Calculated properties

| Compound | Space group | System | Theory | Remark | top zone-centre optical mode [cm⁻¹] |
|---|---|---|---|---|---|
| HfSi | Pnma | on the lattice of TiSi | DFT (PBE) | without LO-TO splitting | 497 |
| aluminium tantalate (AlTaO4) | Cmmm, orthorhombic | - | DFT (PBE) | without LO-TO splitting | 821 |
| Ni2V2N | P4/mmm, tetragonal | - | SevenNet-0 (machine-learned potential) | without LO-TO splitting | 705 |
| MoRu2Al | Fm-3m, cubic | - | PET-OMat-S (machine-learned potential) | without LO-TO splitting | 300 |